Task: estimate the HSE06+BSE result for Sc₃YO₆ (P3m1).
Answer: n at 589 nm including e–h interaction 2.242

Q: What does HSE06+BSE give for LiLa₂CuO₂S₂ (P4̄m2)?
A: The n at 589 nm including e–h interaction is 2.518.

Task: estimate the HSE06+BSE result for BaCa₃S₄ (Cmmm) (+3% shear strain between [001] and [100]).
Answer: n at 589 nm including e–h interaction 2.421

Q: What does G0W0+BSE give for H2CdO2 (Cm) (+3% biaxial strain in the (001) plane)?
A: The n at 589 nm including e–h interaction is 1.901.
In the lab, unstrained H2CdO2 (P-3m1) shows a refractive index of 1.802 (at 589 nm, in the basal plane).

Q: What does HSE06+BSE give for Ca₄SiGeO₈ (F222)?
A: The n at 589 nm including e–h interaction is 1.839.

Task: estimate the HSE06+BSE result for LaLu₃O₆ (R3) (on the lattice of LaY3O6).
Answer: n at 589 nm including e–h interaction 2.087

Q: What does HSE06+BSE give for HfZrO4 (Pmmn) (2 + 2 superlattice)?
A: The n at 589 nm including e–h interaction is 2.306.

Task: estimate the HSE06+BSE result for ZrGeO₄ (Cmmm) (-0.75% uniaxial strain along [100]).
Answer: n at 589 nm including e–h interaction 2.141

Q: What does HSE06+BSE give for La2HfZrO7 (Cm)?
A: The n at 589 nm including e–h interaction is 1.974.

Q: What does HSE06+BSE give for GaAlN2 (R3m) (-0.5% uniaxial strain along [11-20])?
A: The n at 589 nm including e–h interaction is 2.375.

Task: estimate the HSE06+BSE result for YTi2TaO8 (I-4m2).
Answer: n at 589 nm including e–h interaction 2.311

Q: What does HSE06+BSE give for MgCdS₂ (R3m) (+1.5% biaxial strain in the (0001) plane)?
A: The n at 589 nm including e–h interaction is 2.499.

Q: What does HSE06+BSE give for 8H-SiC (P63mc) (at 7.5 GPa)?
A: The n at 589 nm including e–h interaction is 2.705.
In experiments on SiC (phase not stated) at ambient pressure, the refractive index is 2.55.

Q: What does HSE06+BSE give for AlB₂N₃ (P3m1) (at 10 GPa)?
A: The n at 589 nm including e–h interaction is 2.203.

Task: estimate the HSE06+BSE result for GaAl4N5 (Imm2) (+1% uniaxial strain along [100]).
Answer: n at 589 nm including e–h interaction 2.238

Task: estimate the HSE06+BSE result for BiAsO₄ (I4₁/a) (-1% biaxial strain in the (110) plane).
Answer: n at 589 nm including e–h interaction 2.433
As measured, unstrained BiAsO4 (β, I41/a) has a refractive index of 2.2 (at 589 nm, only one index listed).